DFT results

| crystal | symmetry | case | theory | result | experiment |
|---|---|---|---|---|---|
| MoP (molybdenum phosphide) | P63/mmc, hexagonal | - | SevenNet-l3i5 (machine-learned potential) | lowest ω_opt(Γ) (< 0 if imaginary) 109.5 cm⁻¹ | - |
| BiSbSeTe2 | Cm, monoclinic | - | PET-OMat-S+D3(BJ) (machine-learned potential) | lowest ω_opt(Γ) (< 0 if imaginary) 40.44 cm⁻¹ | - |
| In2GaP3 (indium gallium phosphide) | I-4m2, tetragonal | using the In2GaAs3 cell parameters | PET-OMAD-S (machine-learned potential) | lowest ω_opt(Γ) (< 0 if imaginary) 68.05 cm⁻¹ | - |
| Hg2ZnTe3 (mercury zinc telluride) | C2, monoclinic | ε_biax = +2% in the (100) plane | DFT (PBEsol) | lowest ω_opt(Γ) (< 0 if imaginary) 23.89 cm⁻¹ | - |
| intermetallic MoSn2 | P6222, hexagonal | - | DFT (r2SCAN) | lowest ω_opt(Γ) (< 0 if imaginary) 87.04 cm⁻¹ | - |
| ScGaAl2N4 (scandium gallium aluminum nitride) | P4mm, tetragonal | -3% strain applied along the [100] axis | DFT (PBE) | lowest ω_opt(Γ) (< 0 if imaginary) 149.8 cm⁻¹ | - |
| intermetallic Ni2Ag3 | P-3m1, trigonal | - | PET-OMat-S (machine-learned potential) | lowest ω_opt(Γ) (< 0 if imaginary) 71.31 cm⁻¹ | - |
| MgI2 (magnesium iodide) | - | nanosheet, +1.6% in-plane uniaxial strain perpendicular to the shortest lattice vector, other dimensions fixed | MACE-MPA-0 (machine-learned potential) | lowest ω_opt(Γ) (< 0 if imaginary) 56.93 cm⁻¹ | - |
| ordered Sc0.5Al0.5N | P3m1, trigonal | - | DFT (PBEsol) | lowest ω_opt(Γ) (< 0 if imaginary) 209.2 cm⁻¹; average high-frequency dielectric constant 5.928; static refractive index n(0) averaged over directions 2.435; optical birefringence (extraordinary minus ordinary) -0.001 | - |
| TiO2 (titanium oxide) | P3121, trigonal | - | DFT (PBEsol) | lowest ω_opt(Γ) (< 0 if imaginary) 14.13 cm⁻¹; average high-frequency dielectric constant 3.664; static refractive index n(0) averaged over directions 1.914; optical birefringence (extraordinary minus ordinary) 0.036 | TiO2 (anatase, I41/amd): refractive index 2.554 (at 589 nm); TiO2 (rutile, P42/mnm): electronic permittivity 7.37 (weighted mean over directions), size of the birefringence 0.287 (visible) |
| BaAuInAs2 (barium gold indium arsenide) | P3m1, trigonal | -1.5% strain applied along the [0001] axis | MACE-MPA-0 (machine-learned potential) | lowest ω_opt(Γ) (< 0 if imaginary) 46.06 cm⁻¹ | - |
| epsilon-InSe | P-6m2 | -2.4% biaxial strain in the (0001) plane, other dimensions held | DFT (LDA) | lowest ω_opt(Γ) (< 0 if imaginary) 20.68 cm⁻¹ | - |
| GaAl2P2As | Imm2, orthorhombic | +4.5% shear, axes [001] and [100] | GFN1-xTB (tight binding) | lowest ω_opt(Γ) (< 0 if imaginary) 82.65 cm⁻¹ | - |
| α-quartz SiO2 | P3221, trigonal | -3% biaxial strain parallel to (0001), zero out-of-plane strain | BKS (force field) | lowest ω_opt(Γ) (< 0 if imaginary) 185.4 cm⁻¹ | - |
| intermetallic Ru2NiCu3 | P-3m1, trigonal | - | MACE-MPA-0 (machine-learned potential) | lowest ω_opt(Γ) (< 0 if imaginary) 63.10 cm⁻¹ | - |
| MgZnSn2O6 (magnesium zinc tin oxide) | R3, rhombohedral | - | DFT (r2SCAN) | lowest ω_opt(Γ) (< 0 if imaginary) 129.1 cm⁻¹ | - |
| antifluorite Rb2S | Fm-3m | - | PBE+D3(BJ) | lowest ω_opt(Γ) (< 0 if imaginary) 84.33 cm⁻¹; average high-frequency dielectric constant 3.203; static refractive index n(0) averaged over directions 1.790; optical birefringence (extraordinary minus ordinary) 0.000 | - |
| RbNiCl3 | P63/mmc | - | DFT (PBE) | lowest ω_opt(Γ) (< 0 if imaginary) 32.10 cm⁻¹ | - |
| In2O (indium oxide) | Pn-3m, cubic | - | DFT (PBE) | lowest ω_opt(Γ) (< 0 if imaginary) -87.28 cm⁻¹ | - |
| SnTiSi2O8 | Pmmm, orthorhombic | - | rigid-ion Morse (force field) | lowest ω_opt(Γ) (< 0 if imaginary) -201.9 cm⁻¹ | - |
| Ag12Sn3Sb (silver tin antimonide) | Pmm2, orthorhombic | - | PET-OMat-S (machine-learned potential) | lowest ω_opt(Γ) (< 0 if imaginary) 25.27 cm⁻¹ | - |
| Ca3Ce3CdPb | R-3m | - | MACE-MPA-0 (machine-learned potential) | lowest ω_opt(Γ) (< 0 if imaginary) -44.23 cm⁻¹ | - |
| zinc-blende ZnSe | F-43m, cubic | ε_biax = -4.5% in the (001) plane | DFT (PBE) | lowest ω_opt(Γ) (< 0 if imaginary) 205.0 cm⁻¹ | - |
| ordered In0.75Ga0.25Se | P3m1, trigonal | - | PBE+D3(BJ) | lowest ω_opt(Γ) (< 0 if imaginary) 18.56 cm⁻¹ | - |
| intermetallic MnFe2Pt2Ni7 | Pmmm, orthorhombic | - | PET-OMat-S (machine-learned potential) | lowest ω_opt(Γ) (< 0 if imaginary) 83.41 cm⁻¹ | - |
| NaCrSe2 (sodium chromium selenide) | R-3m, rhombohedral | +3% shear, axes [0001] and [1-100] | PET-OMat-S (machine-learned potential) | lowest ω_opt(Γ) (< 0 if imaginary) 102.6 cm⁻¹ | - |
| Li2CdSiSe4 | I-4 | - | PBE+D4 | lowest ω_opt(Γ) (< 0 if imaginary) 53.18 cm⁻¹ | - |
| intermetallic LiBaBi | P-62m, hexagonal | - | SevenNet-0 (machine-learned potential) | lowest ω_opt(Γ) (< 0 if imaginary) 27.63 cm⁻¹ | - |
| ordered Cd0.5Hg0.5Se | P3m1, trigonal | - | PET-OMAD-S (machine-learned potential) | lowest ω_opt(Γ) (< 0 if imaginary) 23.76 cm⁻¹ | - |
| defect chalcopyrite HgGa2S4 | I-4, tetragonal | ε_biax = +1.5% in the (001) plane | DFT (PBEsol) | lowest ω_opt(Γ) (< 0 if imaginary) 56.60 cm⁻¹; average high-frequency dielectric constant 6.890; static refractive index n(0) averaged over directions 2.625 | unstrained HgGa2S4 (I-4): refractive index 2.5979 (at 549.5 nm, along c, 298 K) |
| intermetallic PdAuAgBi | R-3m, rhombohedral | - | MACE-MPA-0 (machine-learned potential) | lowest ω_opt(Γ) (< 0 if imaginary) 27.99 cm⁻¹ | - |
| calcite-type AlBO3 | R-3c, rhombohedral | - | DFT (PBEsol) | lowest ω_opt(Γ) (< 0 if imaginary) 314.1 cm⁻¹; average high-frequency dielectric constant 3.250; static refractive index n(0) averaged over directions 1.803; optical birefringence (extraordinary minus ordinary) -0.081 | - |